First-principles data

According to MACE-MPA-0 (machine-learned potential), MnRh$_{5}$ (space group Cmmm) has a G$_{VRH}$ of 125.6 GPa, a Young's modulus E in the Hill approximation of 319.9 GPa, an isotropic Poisson ratio (VRH) of 0.274, a longitudinal acoustic velocity (polycrystalline average) of 5.996 km/s, a transverse elastic wave velocity in the polycrystal of 3.347 km/s and a Θ$_{D}$ (elastic) of 459.7 K.
According to DD-r2SCANH, CH$_{7}$N$_{7}$O$_{4}$ (space group Pc) (P = 1 GPa) has a calculated E$_{g}$ of 5.59 eV.
At the MACE-MPA-0 (machine-learned potential) level, Ca$_{3}$Al$_{3}$Sn$_{2}$SbO$_{14}$ (space group P321) (remark: without LO-TO splitting) shows a highest phonon wavenumber at q = 0 (without LO–TO splitting) of 764 cm-1.
According to LDA, Sb$_{2}$InSn (space group Cmmm) has a density of states within about 0.4 eV of the Fermi energy of 0.520 states/eV per atom.
According to r2SCAN, LiVPtZn (space group F-43m) has a formation energy of -0.43 eV per atom.
At the PBEsol level, MoWCo$_{4}$Ni$_{2}$ (space group Cmmm) (biaxially strained by +2.4% in the (010) plane, cell otherwise fixed) shows a density of states within about 0.2 eV of the Fermi energy of 1.279 states/eV per atom, an elastic strain energy of 24.06 meV/atom and a mean biaxial stress (tension positive) of 13.27 GPa.
According to optB86b-vdW, Ru$_{2}$CoAl$_{4}$ (space group R-3m) has a formation energy of -0.47 eV per atom.
According to sX-LDA, Al$_{2}$NP (space group R3m) has a calculated E$_{g}$ of 0.00 eV.
At the vdW-DF-cx level, K3In2Br5 (space group I4/mmm) (remark: doubtful: it includes the strain energy of another functional's geometry) shows a formation energy of -1.65 eV per atom.
According to PBEsol, Ru4Cu3Ag2 (space group Imm2) has a formation energy of 0.38 eV per atom.
According to LDA, Ti$_{4}$CoNiAl$_{5}$ (space group Pm) (biaxially strained by -3% in the (010) plane, cell otherwise fixed) has a density of states within about 0.4 eV of the Fermi energy of 0.591 states/eV per atom.
According to r2SCAN, BeAg2SnTe4 (space group Ama2) has a unit cell dimension a of 8.888 Å, a unit cell dimension b of 8.960 Å, a c of 12.31 Å, a calculated density of 5.786 g/cm^3 and a mean nearest-neighbor separation of 2.612 Å.